chalcopyrite MgSiP₂, +1% axial strain in the [100] direction by PBEsol+D3(BJ) → strong-absorption onset (α = 10 μm⁻¹) 2.659 eV, R(589 nm) 32.57 %, refractive index n (λ = 589 nm) 3.658, extinction coefficient κ (λ = 589 nm) 0.042, refractive index n (λ = 193 nm) 1.485, extinction coefficient κ (λ = 193 nm) 2.606
Ag3 Al1 Ga2 S6 in P31m, No. 157, P31m site ordering, fraction of unlike pairs = 67% by HSE06 → strong-absorption onset (α = 10 μm⁻¹) 3.096 eV, R(589 nm) 23.27 %, refractive index n (λ = 589 nm) 2.864, extinction coefficient κ (λ = 589 nm) 0.000, refractive index n (λ = 193 nm) 2.527, extinction coefficient κ (λ = 193 nm) 1.783